{"formula": "amorphous Hf60Al19Zr16Ti5 oxide", "xc": "r²SCAN", "remark": "a learned potential made the glass", "static dielectric constant": 18.1}
{"formula": "glassy SiO2-MgO (molar ratio 87:13)", "xc": "r²SCAN", "remark": "a learned potential made the glass", "static dielectric constant": 4.40}
{"formula": "glassy In2O3-SnO2-WO3-SiO2 (molar ratio 23.5:42:22.2:12.3)", "xc": "r²SCAN", "remark": "a learned potential made the glass", "static dielectric constant": 13.7}
{"formula": "glassy Al0.63Si0.37O0.72N0.64", "xc": "r²SCAN", "remark": "a learned potential made the glass", "static dielectric constant": 8.81}
{"formula": "glassy TiO2-Nb2O5-Ta2O5-TeO2 (molar ratio 68.2:8.9:2.8:20.1)", "xc": "r²SCAN", "remark": "a learned potential made the glass", "static dielectric constant": 25.4}
{"formula": "glassy Se67Si28Ge5", "xc": "r²SCAN", "remark": "a learned potential made the glass", "static dielectric constant": 6.28}
{"formula": "glassy Ta2O5-TiO2-Nb2O5 (molar ratio 65.8:29.1:5.1)", "xc": "r²SCAN", "remark": "a learned potential made the glass", "static dielectric constant": 18.7}
{"formula": "glassy Sb40S32Se28", "xc": "r²SCAN", "remark": "a learned potential made the glass", "static dielectric constant": 24.6}
{"formula": "glassy Al2O3-TiO2-SiO2 (molar ratio 36.1:49:15)", "xc": "r²SCAN", "remark": "a learned potential made the glass", "static dielectric constant": 12.3}
{"formula": "glassy Al0.93Si0.07O0.97N0.38", "xc": "r²SCAN", "remark": "a learned potential made the glass", "static dielectric constant": 8.46}
{"formula": "glassy As41S37Ge22", "xc": "r²SCAN", "remark": "a learned potential made the glass", "static dielectric constant": 11.7}
{"formula": "glassy Nb2O5-SiO2 (molar ratio 34.2:65.8)", "xc": "r²SCAN", "remark": "a learned potential made the glass", "static dielectric constant": 9.60}
{"formula": "amorphous As31Ge6Te56S7", "xc": "r²SCAN", "remark": "a learned potential made the glass", "static dielectric constant": 24.9}
{"formula": "amorphous Hf88Si12 oxide", "xc": "r²SCAN", "remark": "a learned potential made the glass", "static dielectric constant": 16.2}
{"formula": "glassy Sb48Te27Se15S10", "xc": "r²SCAN", "remark": "a learned potential made the glass", "static dielectric constant": 40.5}
{"formula": "glassy ZrO2-SrO-SiO2 (molar ratio 52:33:15)", "xc": "r²SCAN", "remark": "a learned potential made the glass", "static dielectric constant": 16.0}